Computed values

bare noncrystalline HfO2, reaction [C6H5N]H* + Hf(NMe2)4 → [C6H5N]Hf(NMe2)3* + HNMe2 (Hf(NMe2)4 = tetrakis(dimethylamido)hafnium) at a full inhibitor layer of aniline (bound by aniline → C6H6N* + H*; 1.7 per nm²), less one molecule per cell,, 1.19 nm² cell, gas at 10 Pa / transition-state theory on rev-vdW-DF2//r²SCAN+rVV10 (remark: not checked against measurements; one patch of a glass that a learned potential made; the reference layer relaxed to a lower form; with estimated vibrations) / base-10 logarithm of the unimolecular rate constant from the adsorbed state in s⁻¹ at 250 °C: 2.0
amorphous SiO2 with 4.1 OH per 100 Å² of surface, reaction O-[C5H10F3Si]* + HfCl4 → O-HfCl3* + [C5H10F3Si]Cl at a full inhibitor layer of (dimethylamino)dimethyl(3,3,3-trifluoropropyl)silane (bound by SiMe2(C2H4CF3)(NMe2) + H* → SiC5H10F3* + C2H7N; 2.1 per nm²), less one molecule per cell,, 1.45 nm² cell, gas at 10 Pa / transition-state theory on optB88-vdW//r²SCAN+rVV10 (remark: not checked against measurements; one patch of a glass that a learned potential made; the slab has a lower form; with estimated vibrations) / base-10 logarithm of the unimolecular rate constant from the adsorbed state in s⁻¹ at 250 °C: 0.7
bare W(110), reaction HfCp(NMe2)3 → Hf(C5H5)(NMe2)2* + NMe2* (HfCp(NMe2)3 = (cyclopentadienyl)tris(dimethylamido)hafnium) at a full inhibitor layer of butanethiol (bound by BuSH → C4H9S* + ½ H2; 6.1 per nm²), less one molecule per cell,, 1.48 nm² cell, gas at 10 Pa / transition-state theory on optB88-vdW//r²SCAN+rVV10 (remark: not checked against measurements; from a constrained structure, not a true saddle; the reference layer relaxed to a lower form; with estimated vibrations) / base-10 logarithm of the unimolecular rate constant from the adsorbed state in s⁻¹ at 250 °C: -48.8
bare Cu(111) slab, reaction [C8H17O3P]H* + Ru(EtCp)2 → [C8H17O3P]Ru(EtCp)* + EtCpH (Ru(EtCp)2 = bis(ethylcyclopentadienyl)ruthenium) at a full inhibitor layer of octylphosphonic acid (bound by OctPO3H2 → PC8H18O3* + ½ H2; 5.4 per nm²), 1.48 nm² cell, gas at 10 Pa / transition-state theory on optB88-vdW//r²SCAN+rVV10 (remark: not checked against measurements; from a constrained structure, not a true saddle; with estimated vibrations) / base-10 logarithm of the unimolecular rate constant from the adsorbed state in s⁻¹ at 250 °C: -93.7
bare Ru(10-10), reaction Hf(NMe2)4 → Hf(NMe2)3* + NMe2* (Hf(NMe2)4 = tetrakis(dimethylamido)hafnium), 0.92 nm² cell, gas at 10 Pa / transition-state theory on rev-vdW-DF2//r²SCAN+rVV10 (remark: this method missed its lab check on sticking probabilities; crowded by its periodic images; its electronic state is in doubt; r2SCAN+rVV10's magnetism here may be an artefact; with estimated vibrations) / base-10 logarithm of the unimolecular rate constant from the adsorbed state in s⁻¹ at 250 °C: 7.4
bare TiN(100) surface, reaction [C6H6N]* + SiH3(NSi2H6) → NSi2H6* + [C6H6N]SiH3* at a full inhibitor layer of aniline (bound by aniline → C6H6N* + ½ H2; 4.5 per nm²), less one molecule per cell,, 1.78 nm² cell, gas at 10 Pa / transition-state theory on rev-vdW-DF2//r²SCAN+rVV10 (remark: not checked against measurements; an unconfirmed saddle; with estimated vibrations) / base-10 logarithm of the unimolecular rate constant from the adsorbed state in s⁻¹ at 250 °C: -3.8
amorphous Si3N4 surface with 4.3 NH2 nm⁻² and 4.3 NH nm⁻², reaction N-H* + Hf(NMe2)4 → N-Hf(NMe2)3* + HNMe2 (Hf(NMe2)4 = tetrakis(dimethylamido)hafnium) at a full inhibitor layer of octylphosphonic acid (bound by OctPO3H2 + NH2* → PC8H18O3* + NH3; 4.3 per nm²), 1.16 nm² cell, gas at 10 Pa / transition-state theory on HSE06-D3(BJ)//r²SCAN+rVV10 (remark: not checked against measurements; from a constrained structure, not a true saddle; its edge-sharing tetrahedra may be unusually reactive; one patch of a glass that a learned potential made; other bonds change too; the slab has a lower form; with estimated vibrations) / base-10 logarithm of the unimolecular rate constant from the adsorbed state in s⁻¹ at 250 °C: -113.9
bare Co(0001) slab, reaction Hf(NMe2)4 → Hf(NMe2)3* + NMe2* (Hf(NMe2)4 = tetrakis(dimethylamido)hafnium) at a full inhibitor layer of butylphosphonic acid (bound by BuPO3H2 → PC4H10O3* + ½ H2; 5.4 per nm²), 1.47 nm² cell, gas at 10 Pa / transition-state theory on rev-vdW-DF2//r²SCAN+rVV10 (remark: not checked against measurements; a surface atom is drawn up, over an unknown barrier; from a constrained structure, not a true saddle; the top may be a constrained point on the way into the layer; with estimated vibrations) / base-10 logarithm of the unimolecular rate constant from the adsorbed state in s⁻¹ at 250 °C: -40.6
amorphous Al2O3 with 7.2 OH per 100 Å² of surface, reaction [C2H3O2]* + MoO2(acac)2 → acac* + [C2H3O2]MoO2(acac)* (MoO2(acac)2 = bis(acetylacetonato)dioxomolybdenum) at a full inhibitor layer of acetic acid (bound by AcOH + OH* → C2H3O2* + H2O; 5.4 per nm²), 1.11 nm² cell, gas at 10 Pa / transition-state theory on ωB97M-V//r²SCAN+rVV10 (remark: not checked against measurements; a higher saddle may lie on the way; crowded by its periodic images; from a constrained structure, not a true saddle; one patch of a glass that a learned potential made; the reference layer relaxed to a lower form; the slab has a lower form; with estimated vibrations) / base-10 logarithm of the unimolecular rate constant from the adsorbed state in s⁻¹ at 250 °C: -16.4